DFT results

At the HSE level, a phosphorus dopant on a sulfur site (P_S) in orthorhombic K2CuVS4 in No. 70 (1 in every 16 substituted) shows a lattice constant a of 5.435 Å, a lattice constant b of 13.10 Å, a lattice constant c of 23.01 Å, a mean distance from the doped site to its 2 nearest neighbours of 2.237 Å and a change in volume per atom of 0.635 %.

At the r2SCAN+SOC level, the neutral sulfur vacancy (V_S) (site 2 of 4) in a sheet of Sn2PtS4Se2 (supercell of 27 atoms) (remark: doubtful) shows an electron affinity of 4.81 eV.

According to HSE03, monoclinic Cd3HgS3Se in No. 8 has a calculated widest gap near the Fermi level of 1.244 eV and a calculated gap between filled and empty levels of 1.244 eV.

At the r2SCAN+rVV10 level, a platinum dopant on a beryllium site (Pt_Be) in cubic BeTe in No. 216 (1 in every 16 substituted) (remark: doubtful: the moment doesn't fit the electron count, so bands are partly filled on this k-mesh) shows a net spin moment of the cell of 1.852 μB and a largest spin moment on one atom of 0.578 μB.

According to HSE12s+SOC, a (1 0 0)-oriented surface of tetragonal BaRh2GeP in No. 107 (6.0-Å-thick slab) (remark: doubtful: it includes the strain energy of another functional's geometry) has a surface energy of 1.21 J/m2.

According to HSE, a (10-10)-oriented surface of hexagonal Sc2Fe3Al in No. 194 (12.9-Å-thick slab) (remark: doubtful) has a work function of 3.52 eV.

At the DFT-LDA level, the neutral scandium vacancy (V_Sc) in tetragonal ScHf2Pt2 in No. 127 (supercell of 30 atoms) shows a density of states within about 0.4 eV of the Fermi level of 0.874 states/eV per atom.

According to r²SCAN, a (1 0 0)-oriented surface of orthorhombic CrB in No. 63 (4.3-Å-thick slab) has a density of states within about 0.2 eV of the Fermi level of 0.882 states/eV per atom.

According to HSE06+D3(BJ), a sheet of YBr3 in R-3 (3 layers) has an ionization energy of 8.25 eV.

At the r²SCAN level, a carbon dopant on a boron site (C_B) in rhombohedral Ca2IrB in No. 160 (1 in every 13 substituted) shows a substitution energy of 1.59 eV.

According to r²SCAN, the neutral lanthanum vacancy (V_La) in tetragonal La2CrIr3P4 in No. 115 (supercell of 30 atoms) (remark: not the ground state) has a density of states within about 0.4 eV of the Fermi level of 0.404 states/eV per atom, a spin polarisation near the Fermi level of 3.89 % and a largest spin moment on one atom of 3.018 μB.

At the GGA-PBEsol level, a (10-11)-oriented surface of hexagonal AlB2 in No. 191 (10.2-Å-thick slab) shows a density of states within about 0.2 eV of the Fermi level of 0.101 states/eV per atom.

At the DFT-LDA level, a (1 0 0)-oriented surface of orthorhombic FePd3Cu in No. 63 (7.8-Å-thick slab) shows a largest spin moment on one atom of 3.363 μB.

At the WC level, a (10-10)-oriented surface of hexagonal SrAu2In in No. 194 (8.3-Å-thick slab) (remark: doubtful: it includes the strain energy of another functional's geometry) shows a surface energy of 1.09 J/m2.

According to r²SCAN, a (11-20)-oriented surface of hexagonal Ti4SnBiN2 in No. 187 (8.0-Å-thick slab) has a mean distance to the nearest neighbour of 2.244 Å, a distance between the film's outermost nuclei of 7.723 Å and a shortest distance between two atoms of 1.975 Å.

At the mBEEF level, Ti4PdPt3 in Fmm2 shows a calculated band gap of 0.00 eV.

According to HSE, the (010) surface of Rb2In2As2O in C2/m (6.4 Å film) has a calculated band gap of 1.40 eV.

At the GGA-PBEsol level, the (001) surface of BaTeS3 in Pnma (5.5 Å film) shows an ionization energy of 4.77 eV.

According to r²SCAN, a nitrogen dopant on an oxygen site (N_O) in tetragonal CsRb2IrO4 in No. 119 (1 in every 16 substituted) has a net spin moment of the cell of 7 μB and a largest spin moment on one atom of 0.783 μB.

According to HSE, MgYAuCu in F-43m has a density of states within about 0.4 eV of the Fermi level of 0.536 states/eV per atom.

According to DFT-LDA, a (100) film of TaRu2Ge (about 8 Å thick (on the ordered crystal's own axes)) has a density of states within about 0.2 eV of the Fermi level of 0.876 states/eV per atom.

According to r²SCAN, tetragonal Hf5Zn in No. 123 has a lattice constant a of 3.182 Å, a lattice constant c of 12.44 Å, a density of 12.62 g/cm³, a mean distance to the nearest neighbour of 3.011 Å and a shortest distance between two atoms of 2.888 Å.

According to GGA-PBEsol, Nb substituting for Sn in TlHSnF6 in P1 (1 in 4) has a lattice constant a of 4.881 Å, a lattice constant b of 5.670 Å, a lattice constant c of 5.866 Å, a mean distance from the doped site to its 6 nearest neighbours of 2.002 Å and a change in volume per atom of 2.962 %.

According to PET-OMat-S (machine-learned potential), a (0 1 0)-oriented surface of orthorhombic MgCdHgS3 in No. 44 (4.1-Å-thick slab) has a surface energy of 0.28 J/m2.

At the PET-MAD-S 1.6+D3(BJ) (machine-learned potential) level, Pb4AsI5 in C2/m (remark: without LO-TO splitting) shows a highest zone-center phonon frequency of 147 cm-1.

According to r2SCAN+D3(BJ), a nanosheet of monoclinic Pt2SSe3 in No. 6 (number of layers: 2) (remark: doubtful) has an electron affinity of 4.93 eV.

According to r²SCAN, tetragonal TiNbMoGa in No. 99 has a density of states within about 0.4 eV of the Fermi level of 0.476 states/eV per atom.

According to B1WC, GaPSSe3 in P1 has a calculated widest gap near the Fermi level of 2.705 eV and a calculated gap between filled and empty levels of 2.705 eV.

At the PET-MAD-S 1.6 (machine-learned potential) level, monoclinic Cs2PbSbH in No. 11 (remark: without LO-TO splitting) shows a highest zone-center phonon frequency of 1335 cm-1.

At the WC level, rhombohedral BaPdCuGa in No. 160 shows a density of states within about 0.2 eV of the Fermi level of 0.624 states/eV per atom and a mean Fermi velocity of 5.024 10⁵ m/s.

At the r2SCAN+D3(BJ) level, monoclinic Nb9Bi2S16 in No. 8 (mid pair) shows a shortest distance between the two Bi atoms of 4.570 Å.

According to DFT-LDA, the neutral aluminum vacancy (V_Al) (8-fold site) in trigonal PtCu2Al2 in No. 156 (supercell of 30 atoms) has a density of states within about 0.4 eV of the Fermi level of 0.351 states/eV per atom.